Computed values

Formula, Symmetry, Case, Method, Remark, Result
4H-silicon carbide, No. 186, "nearest-neighbor Mg_Si–Fᵢ pair, at the h site of Si, total magnetic moment 0 μ_B for q = -1 and 1 μ_B for q = -2, metastable configuration for q = -1", DD-r2SCAN, a lower electronic state was found; one charge is never the lowest (negative U); such values missed their lab check, vertical photoionization energy (electron release from charge -2) 2.95 eV; vertical emission energy if radiative (hole capture at charge -2) 0.56 eV
ordered Hf₀.₅Zr₀.₅O₂, No. 7, "La_Hf defect, net spin moment: 3 μB for charge +2, 2 μB for charge +1", DD-r2SCAN, the same atoms are lower as another defect; the spin is unsure; the host also self-traps holes; such values missed their lab check, vertical photoionization energy (hole release from charge +2) 2.12 eV
beta-gallium(III) oxide, -, "nearest-neighbor Ti_Ga–V_O pair, Ga site: 6-fold O coordination, mean distance 2.00 Å, O site: 4-fold Ga coordination, mean distance 2.01 Å, net moment 1 μB (q = +2) and 0 μB (q = +1), metastable geometry for q = +1", DFT-r2SCAN, one charge is never the lowest (negative U); it has rearranged away from the named sites; the pair isn't bound at some charges; such energies were too low in their lab check, vertical photoionization energy (electron release from charge +1) 2.54 eV
monoclinic hafnia, No. 14, "nearest-neighbor Sr_Hf–V_O pair, O site type: 3 × Hf at mean 2.08 Å, spin polarization 0 μB at q = 0 and 1 μB at q = -1", DFT-r2SCAN, such energies were too low in their lab check, vertical photoionization energy (electron release from charge -1) 2.28 eV
monoclinic zirconium dioxide, -, "C_O defect, O site with 3 Zr ligands, mean bond length 2.09 Å, net spin moment 1 μB when the charge is +5 and 0 μB when it is +4, metastable geometry at charge +5", DFT-HSE06, it has rearranged away from the named sites; one charge is never the lowest (negative U); the host also self-traps holes; such energies were too low in their lab check, vertical photoionization energy (hole release from charge +5) 3.18 eV
rutile germania, No. 136, "Ru_Ge defect, net spin moment: 2 μB for charge 0, 1 μB for charge -1", DFT-r2SCAN, such energies were too low in their lab check, vertical photoionization energy (electron release from charge -1) 0.91 eV; vertical emission energy if radiative (hole capture at charge -1) 1.59 eV
c-indium(III) oxide, -, "nearest-neighbor Zn_In–V_In pair, In sites: CN = 6 to O, d_avg = 2.18 Å, and CN = 6 to O, d_avg = 2.19 Å, M = 3 μB (q = +1), 2 μB (q = 0)", DFT-HSE06, the same atoms are lower as another defect; the spin is unsure; the host also self-traps holes; such energies were too low in their lab check, vertical photoionization energy (hole release from charge +1) 1.85 eV
α-quartz SiO2, P3221, "S on O's site next to Zr on Si's site, net spin 0 μB at charge 0 and 1 μB at charge -1", HISS, such values missed their lab check, vertical photoionization energy (electron release from charge -1) 2.50 eV; vertical emission energy if radiative (hole capture at charge -1) 6.47 eV; vertical photoionization energy (hole release from charge 0) 8.95 eV
α-aluminum oxide, -, "nearest-neighbor La_Al–V_O pair, net spin moment: 0 μB for charge 0, 1 μB for charge -1", DFT-HSE06, such energies were too low in their lab check, vertical photoionization energy (electron release from charge -1) 2.41 eV; vertical emission energy if radiative (hole capture at charge -1) 5.71 eV
rutile titania, No. 136, "Pt_Ti defect, net spin moment: 0 μB for charge 0, 1 μB for charge -1", DD-r2SCAN, depends on the cell's size; such values missed their lab check, vertical photoionization energy (electron release from charge -1) 1.37 eV
β-silicon nitride, -, "nearest-neighbor Al_Si–O_N pair, N site type: 3 × Si at mean 1.73 Å, spin polarization 0 μB at q = 0 and 1 μB at q = -1", DFT-HSE06, one charge is never the lowest (negative U); such energies were too low in their lab check, vertical photoionization energy (electron release from charge -1) 3.90 eV; vertical emission energy if radiative (hole capture at charge -1) 1.87 eV
w-aluminum nitride, -, "nearest-neighbor Zn_Al–V_N pair, net spin moment: 1 μB for charge -1, 0 μB for charge -2", DFT-r2SCAN, a lower electronic state was found; one charge would lose its carrier to a band; such energies were too low in their lab check, vertical photoionization energy (electron release from charge -2) 0.78 eV; vertical emission energy if radiative (hole capture at charge -2) 4.13 eV
diamond-cubic germanium, -, "nearest-neighbor V_Ge–Oᵢ pair, net spin moment: 1 μB for charge -1, 0 μB for charge -2", DFT-r2SCAN, such energies were too low in their lab check, vertical photoionization energy (electron release from charge -2) 0.13 eV; vertical emission energy if radiative (hole capture at charge -2) 0.32 eV
CaF₂ (calcium fluoride), No. 225, "La_Ca defect, net spin moment: 0 μB for charge -1, 1 μB for charge -2", DD-r2SCAN, such values missed their lab check, vertical photoionization energy (electron release from charge -2) 2.09 eV; vertical emission energy if radiative (hole capture at charge -2) 10.67 eV
sinoite (disilicon dinitride oxide), -, "F_O defect, net spin moment: 0 μB for charge +1, 1 μB for charge 0", HISS, one charge is never the lowest (negative U); such values missed their lab check, vertical photoionization energy (electron release from charge 0) 5.16 eV; vertical emission energy if radiative (hole capture at charge 0) 2.27 eV